* trigonal ordered Sr0.5Ca0.5MgSn (P3m1, No. 156): r2SCAN electric field gradient Vzz at Sr 0.13 ×10²¹ V/m², Sr-site field-gradient asymmetry parameter 0.00, magnitude of the Sr quadrupole coupling constant 0.947 MHz, highest ν_NQR(Sr) 0.158 MHz, electric field gradient Vzz at Ca -0.07 ×10²¹ V/m², Ca-site field-gradient asymmetry parameter 0.00
* hexagonal NaLiCO3 (P-6, No. 174): r2SCAN average partial charge on sodium by Bader partitioning 0.89 e, average partial charge on lithium by Bader partitioning 0.90 e, average partial charge on carbon by Bader partitioning 2.36 e, average partial charge on oxygen by Bader partitioning -1.38 e
* rhombohedral Na2AgInBr6 (R3, No. 146): HSE06 computed minimum direct band gap 2.62 eV, computed band gap in the presence of spin-orbit coupling 2.58 eV
* monoclinic Ca3Co2Ge4 (C2/m, No. 12): r2SCAN total magnetic moment per atom 0.00 Bohr magnetons per atom
* monoclinic Ru2RhPt6 (C2/m, No. 12): r2SCAN ρλ along the worst axis 7.62 ×10⁻¹⁶ Ω m²
* monoclinic BeAs2 (C2/c, No. 15): r2SCAN average partial charge on beryllium by Bader partitioning 1.56 e, average partial charge on arsenic by Bader partitioning -0.78 e
* orthorhombic Mg2Zr3Ag2 (Cmmm, No. 65): r2SCAN ΔEf -0.05 eV/atom
* hexagonal LaFe6Si6 (P6/mmm, No. 191): r2SCAN shear modulus G 78.0 GPa, Young's modulus E 197 GPa, negative ratio of transverse to axial strain 0.26, ρ_calc 6.05 g/cm^3, bulk modulus 136 GPa, universal anisotropy index A^U 0.71